Computed values

1. As substituting for Si at the Σ5 (310)[001] symmetric tilt grain boundary in diamond-cubic Si, substituting on the most open Si site, charge 0, one solute atom per 0.94 nm²: r2SCAN (remark: not checked against measurements; a carrier is delocalized, so it depends on the cell's size) E_seg vs. substitutional solute in bulk Si (E_seg < 0: segregation favored) 0.05 eV